DFT (r2SCAN) predicts that Ag2SrSnS4 (C2/m) has a density of 5.276 g/cm3, an average nearest-neighbour interatomic distance of 2.672 Å, a unit-cell parameter a of 12.50 Å, a unit-cell edge length b of 3.943 Å, a lattice constant c of 7.153 Å and an angle between the a and c axes of the conventional cell of 100.7 deg.

DFT-PBE predicts that orthorhombic FeMoAs<sub>2</sub> (Pmn2<sub>1</sub>) ((100) biaxial strain, ε = -3%) has a unit-cell parameter a of 3.460 Å, a unit-cell edge length b of 5.635 Å, a lattice constant c of 6.153 Å, a density of 8.351 g/cm3, an average nearest-neighbour interatomic distance of 2.446 Å and a shortest Mo nearest-neighbour distance of 2.425 Å.

EAM (force field) predicts that AgCuAl2 (Cm) (remark: doubtful: it relaxed to a cell whose proportions differ from the given one's by over 8%; without LO-TO splitting) has an ω<sub>max</sub>(Γ) of 290 cm^-1.

PET-MAD-S 1.6 (machine-learned potential) predicts that orthorhombic VWMoSi<sub>6</sub> (Fmm2) has an enthalpy of formation of -0.40 eV atom⁻¹.